Computed values

When SbAs in P63mc is calculated with HSE06+D3 (remark: without LO-TO splitting), the highest phonon wavenumber at q = 0 (without LO–TO splitting) is 265 1/cm. We ran r2SCAN+D4 on (HF)3(NF3) in P1 and found that its volume per atom is 12.2 Å³/atom. When Ca2C2NCl in P2_1/m is calculated with r2SCAN, the volume per atom is 16.7 Å³/atom. When Li2O in P6_3/mmc is calculated with r2SCAN, the ΔHf is -1.79 eV atom⁻¹. Measurements on Li2O (fluorite type, Fm-3m) find a formation enthalpy of -142.4 kcal/mol, or -2.058 eV/atom (298 K).